Hf2C [Fd-3m, cubic], (100)-oriented surface
functional: r²SCAN
electron work function: 3.68 eV

Mo3In [Pm-3n], (111) surface
functional: r²SCAN
electron work function: 4.22 eV

Sn2Ru8Fe2Ti5Si3 [C2/m, monoclinic], (101)-oriented surface, NM calculation
functional: r2SCAN+rVV10
electron work function: 4.48 eV

GaV5C2 [Immm, orthorhombic], (015)-oriented surface
functional: r²SCAN
electron work function: 3.82 eV

kappa-phase Mo4Hf9Ge, (11-20)-oriented surface
functional: r²SCAN
electron work function: 3.44 eV

Nb2O3 [R-3c, rhombohedral], (11-20)-oriented surface
functional: r²SCAN
electron work function: 3.98 eV

Y3InN [Pm-3m], (211) surface
functional: r²SCAN
electron work function: 2.86 eV

Au2PdZr [Pmmn, orthorhombic], (201)-oriented surface
functional: r²SCAN
electron work function: 4.52 eV

CuZrGe [Pnma, orthorhombic], (013)-oriented surface
functional: r²SCAN
electron work function: 4.10 eV

ReVSi4 [P2_1/m, monoclinic], (101)-oriented surface
functional: r²SCAN
electron work function: 4.50 eV

AlRu7Ti6 [R-3, rhombohedral], (10-11)-oriented surface
functional: r²SCAN
electron work function: 4.05 eV

WBeN2 [P6_3mc, hexagonal], (10-10)-oriented surface
functional: r2SCAN+rVV10
electron work function: 4.22 eV

Pd2NiTe2 [P2_1/m, monoclinic], (001)-oriented surface, NM calculation
functional: r²SCAN
electron work function: 4.58 eV

OsSi2 [C2/m, monoclinic], (111)-oriented surface
functional: r²SCAN
electron work function: 4.93 eV

Ir3NiSi2 [P-4m2, tetragonal], (110)-oriented surface, NM calculation
functional: r²SCAN
electron work function: 5.00 eV

Mo2WC2O2 [R-3m, rhombohedral], (10-14)-oriented surface
functional: r²SCAN
electron work function: 5.37 eV